{"compound": "bare Ir(111) slab", "system": "surface Ir atom (bonded to 9 Ir, and to Cl of the adsorbate; level with the adsorbate-free surface's top heavy atom; one of 4 alike) beside reacted MoOCl4 (split into Cl3MoO (on Ir) and Cl (on Ir)), adsorbate coverage of 0.98 per nm²", "method": "PBEsol ΔSCF on r2SCAN+rVV10 geometries", "remark": "its lab check passed, but had no case like this; other products may be lower", "core-level Ir 4f7/2 binding energy (from the Fermi level, calibrated to one measured line) [eV]": 60.49, "core-level Ir 4f7/2 binding-energy shift (relative to the substrate's own line) [eV]": -0.31}